Computed values

- amorphous SiO2 with 4.1 OH/nm², reaction OH* + APTES → C9H22NO3Si* + H2O (APTES = (3-aminopropyl)triethoxysilane), supercell area 1.45 nm², p_gas = 10 Pa: transition-state theory on ωB97M-V//r²SCAN+rVV10 (remark: r2SCAN+rVV10 missed its lab check on sticking probabilities; a lower path may exist; one patch of a glass that a learned potential made; the slab has a lower form; with estimated vibrations) log10 of the surface reaction rate constant relative to the adsorbed state, k in s⁻¹, T = 250 °C -3.2
- a-Si3N4 surface bearing 4.3 NH2 groups and 4.3 NH groups per nm², reaction [C4H8O]* + Ru(PhEt)(Et-chd) → [C4H8O]Ru(PhEt)* + Et-chd (Ru(PhEt)(Et-chd) = (1-ethyl-1,4-cyclohexadiene)(ethylbenzene)ruthenium) at a full inhibitor layer of butanal (bound by butanal → C4H8O*; 0.9 per nm²), supercell area 1.16 nm², p_gas = 10 Pa: transition-state theory on rev-vdW-DF2//r²SCAN+rVV10 (remark: not checked against measurements; a spectator ligand has slipped on or left its metal; from a constrained structure, not a true saddle; its edge-sharing tetrahedra may be unusually reactive; one patch of a glass that a learned potential made; the constraint may raise the top; the slab has a lower form; with estimated vibrations) log10 of the surface reaction rate constant relative to the adsorbed state, k in s⁻¹, T = 250 °C -19.7